Calculated properties

C on O's site with added H near the interface of amorphous SiO2 on β-Ga2O3(-201), distance into β-Ga2O3 from interface 1: 3.2 Å; HISS (remark: one site in one model; a metastable level in HSE06; the passivant doesn't stay bonded at the defect; its depth differs with its charge; the same calculation in HSE06 missed its lab check); (0/-1) charge transition level above the VBM of β-Ga2O3 2.64 eV